{"compound": "HfZrO4", "space_group": "Pc, monoclinic", "system": "F-for-O substitution paired with a F-for-O substitution, polar orthorhombic phase, Hf and Zr in alternate (001) planes, charge -1, spin 1/2, on the O site with 1 Hf and 2 Zr at a mean 2.11 Å and the O site with 1 Hf and 2 Zr at a mean 2.11 Å, about C1 symmetry, nucleus: O with 2 Hf at 2.04 to 2.07 Å and 2 Zr at 2.18 to 2.83 Å, 2.18 Å from the atom with the most spin", "method": "r2SCAN on HSE06 geometries", "remark": "this charge is never the stable one; in a test radical the isotropic part was over 25% off the all-electron value", "¹⁷O isotropic hyperfine coupling constant [MHz]": -10.8, "A_dip(¹⁷O) (A∥ = A_iso + 2A_dip) [MHz]": -6.22}
{"compound": "tetragonal ZrSiO4", "space_group": "I4_1/amd, tetragonal", "system": "Y-for-Zr substitution paired with a F-for-O substitution, charge +1, spin 1/2, about C1 symmetry, nucleus: O with 1 Si at 1.67 Å, 1 Zr at 2.20 Å and 1 Y at 2.62 Å, with the most spin", "method": "PBEsol on HSE06 geometries", "¹⁷O isotropic hyperfine coupling constant [MHz]": -23.1, "A_dip(¹⁷O) (A∥ = A_iso + 2A_dip) [MHz]": -50.8, "e²qQ/h for ¹⁷O [MHz]": -4.41, "∫(ρ↑ − ρ↓) dV over the atom's Voronoi cell [electrons]": 0.336}